a-InGaZnO4 cooled at a rate of 270 × 10¹² K/s, O atom (of a hydroxyl; neighbours Zn at 2.01 Å (which has 4 O), Zn at 2.06 Å (4 O), In at 2.34 Å (6 O); H at 0.968 Å; 0.97 Å from the defect) at interstitial H (charge -1; as a hydroxyl; nearest metals Zn at 2.6 Å, Zn at 2.7 Å, Zn at 2.8 Å, In at 2.9 Å and In at 3.3 Å) / r²SCAN (remark: not checked against measurements; a learned potential made the glass; metals trap two of the electrons, and in HSE06 such forms are almost never as stable as charge +1; includes a lasting rearrangement of the glass; without the cell's charged background, about 0.2 eV higher per unit of positive charge; with the core hole its sign may differ) / O 1s binding energy shift without final-state effects, relative to the O average in the defect-free film: 0.75 eV / change in the atom's initial-state O 1s binding energy on introducing the defect: 0.80 eV
quartz (SiO2) (space group P3221), Nb_{Si}, charge -1, spin 1, about C2 symmetry, nucleus: Si with 4 O at 1.58 to 1.63 Å, 3.17 Å from the atom with the most spin, mean of 2 alike / HSE06 (remark: the isotropic part lacks core polarization) / smallest-magnitude principal value of the ²⁹Si hyperfine tensor: -9.63 MHz / intermediate-magnitude principal value of the ²⁹Si hyperfine tensor: -10.0 MHz / largest-magnitude principal component of A(²⁹Si): -12.4 MHz